Cl/β-Si3N4(0001) (reconstructed, no other adsorbates, Cl coverage 2.7 nm⁻²), A = 1.50 nm² per surface cell
functional: r2SCAN+rVV10
remark: a rebuilt layer, which a real surface needn't reach
highest occupied energy level in the top half of the slab with respect to vacuum: -5.52 eV
E_CBM − E_vac for the slab's top half: -3.90 eV

bixbyite-type Y2O3(111) with 9.3 HBr per nm² adsorbed on the clean surface, A = 1.94 nm² per surface cell
functional: r2SCAN+rVV10
remark: a rebuilt layer, which a real surface needn't reach
highest occupied energy level in the top half of the slab with respect to vacuum: -7.13 eV
E_CBM − E_vac for the slab's top half: -2.79 eV

(010) surface of α-MoO3 with 0.8 HCl per nm² adsorbed on the clean surface, A = 1.29 nm² per surface cell
functional: r2SCAN+rVV10
remark: the slab may be too thin
highest occupied energy level in the top half of the slab with respect to vacuum: -8.47 eV
E_CBM − E_vac for the slab's top half: -6.60 eV

AlN(0001) slab with F at three per four uppermost Al atoms, after 6.0 N per nm² were each swapped for 3 F, A = 1.00 nm² per surface cell
functional: HSE06//r2SCAN+rVV10
remark: a rebuilt layer, which a real surface needn't reach; the polar slab has an unscreened field
highest occupied energy level in the top half of the slab with respect to vacuum: -8.22 eV
E_CBM − E_vac for the slab's top half: -3.12 eV

a rearranged form of bare monoclinic ZrO2(001), after replacing 5.6 O per nm² by 2 Br each, 1.07 nm² cell
functional: HSE06//r2SCAN+rVV10
remark: a rebuilt layer, which a real surface needn't reach
highest occupied energy level in the top half of the slab with respect to vacuum: -7.67 eV
E_CBM − E_vac for the slab's top half: -4.12 eV

diamond(111), with one H on each top C atom, after adsorbing 1.1 HF per nm², A = 0.88 nm² per surface cell
functional: r2SCAN+rVV10
remark: a rebuilt layer, which a real surface needn't reach; this coverage is unstable against its neighbours, or a lower structure was missed; this method missed its lab check on level shifts
highest occupied energy level in the top half of the slab with respect to vacuum: -4.25 eV
E_CBM − E_vac for the slab's top half: -0.59 eV

Ge(111), with one H on each top Ge atom, after replacing 0.8 H per nm² by Br, 1.25 nm² cell
functional: r2SCAN+rVV10
remark: this method missed its lab check on level shifts
highest occupied energy level in the top half of the slab with respect to vacuum: -4.83 eV
E_CBM − E_vac for the slab's top half: -4.03 eV

α-quartz SiO2(0001) with 9.7 geminal silanols per nm², after replacing 6.3 OH per nm² by Cl, 1.44 nm² cell
functional: HSE06//r2SCAN+rVV10
remark: a rebuilt layer, which a real surface needn't reach
highest occupied energy level in the top half of the slab with respect to vacuum: -9.06 eV
E_CBM − E_vac for the slab's top half: -1.39 eV

HF/Si(111)-(2×2) (adatoms plus rest atoms) at 3.9 HF nm⁻², from the clean surface, A = 1.53 nm² per surface cell
functional: r2SCAN+rVV10
remark: a rebuilt layer, which a real surface needn't reach; this method missed its lab check on level shifts
highest occupied energy level in the top half of the slab with respect to vacuum: -5.66 eV
E_CBM − E_vac for the slab's top half: -4.45 eV

GaN(0001) at θ(F) = 0.75 ML with respect to top-layer Ga, A = 1.05 nm² per surface cell
functional: r2SCAN+rVV10
remark: the polar slab has an unscreened field
highest occupied energy level in the top half of the slab with respect to vacuum: -8.38 eV
E_CBM − E_vac for the slab's top half: -5.87 eV

rutile-type TiO2(110) slab with 5.2 HBr per nm² adsorbed on its originally bare surface, A = 1.15 nm² per surface cell
functional: HSE06//r2SCAN+rVV10
remark: a rebuilt layer, which a real surface needn't reach; sensitive to the slab's thickness
highest occupied energy level in the top half of the slab with respect to vacuum: -7.35 eV
E_CBM − E_vac for the slab's top half: -5.26 eV

pristine rutile GeO2(110) after substitution of 2 Cl for each of 5.6 O/nm², A = 1.07 nm² per surface cell
functional: HSE06//r2SCAN+rVV10
remark: a rebuilt layer, which a real surface needn't reach; sensitive to the slab's thickness
highest occupied energy level in the top half of the slab with respect to vacuum: -8.65 eV
E_CBM − E_vac for the slab's top half: -4.05 eV

bare SrO-terminated tetragonal SrTiO3(001) after adsorption of 0.8 HBr per nm², A = 1.21 nm² per surface cell
functional: HSE06//r2SCAN+rVV10
highest occupied energy level in the top half of the slab with respect to vacuum: -6.03 eV
E_CBM − E_vac for the slab's top half: -2.40 eV